Crystal & Space group & Method & Remark & Alloy formation enthalpy from the P4/mbm parent compounds KAuSe₂ and KAuS₂ [meV atom⁻¹] \\
\hline
orthorhombic KAuSeS & Pmc2₁, orthorhombic & r²SCAN+D3(BJ) & doubtful: it includes the strain energy of another functional's geometry & 3.048 \\